Computed values

MoO$_8$TeZr [P3m1] by LDA (remark: doubtful: it includes the strain energy of another functional's geometry) → alloy formation enthalpy from the P$\bar{3}$m1 parent compounds ZrMo$_2$O$_8$ and ZrTe$_2$O$_8$ 1.292 meV/atom